Simulation summary

- tetragonal MgCs2Br4 in I4/mmm: DFT (r2SCAN) formation energy -2.04 eV/atom
- orthorhombic SnTaZr2 in Cmcm: hybrid DFT (HSE06) formation energy -0.30 eV/atom
- orthorhombic Mo3ZrCN in Imm2: DFT (r2SCAN) formation energy -0.42 eV/atom
- trigonal ordered Mg1.5Zn0.5PtSi in P3m1: PET-OMat-S (machine-learned potential) formation energy -0.56 eV/atom
- orthorhombic ordered Sn0.4Ge0.6Se0.2Te0.8 in Imm2: SOGGA formation energy -0.18 eV/atom
- tetragonal Sn4PbSeTe4 in I4/mmm: rev-vdW-DF2 formation energy -0.39 eV/atom
- orthorhombic InSe in Pnnm: hybrid DFT (HSE06) (remark: doubtful: it includes the strain energy of another functional's geometry) formation energy -0.59 eV/atom; vs expt.: InSe (phase not stated): formation enthalpy = -28.2 kcal/mol (298 K, combustion calorimetry)
- InGa2Al3P6 in P3m1: hybrid DFT (HSE06) formation energy -0.56 eV/atom
- monoclinic Ge6S2Te3Se in Cm: hybrid DFT (HSE06) (remark: doubtful: it relaxed to a cell whose proportions differ from the given one's by over 8%) formation energy -0.09 eV/atom
- trigonal Zr2N in P-3m1: SCAN (remark: doubtful: it includes the strain energy of another functional's geometry) formation energy -1.39 eV/atom
- I-WCu2S4: rVV10 formation energy -0.54 eV/atom
- Ca3Mg in P-6m2: DFT (LDA) formation energy 0.03 eV/atom
- rhombohedral KBrCl2 in R-3m: DFT (r2SCAN) formation energy -1.22 eV/atom
- Mg3ZnS4 in Cmmm: DFT (PBEsol) formation energy -1.25 eV/atom
- trigonal VTi3Hf2N6 in P-3m1: DFT (LDA) (remark: doubtful: it includes the strain energy of another functional's geometry) formation energy -2.02 eV/atom
- rhombohedral Pb7S5Se2 in R-3m: DFT (LDA) (remark: doubtful: it includes the strain energy of another functional's geometry) formation energy -0.59 eV/atom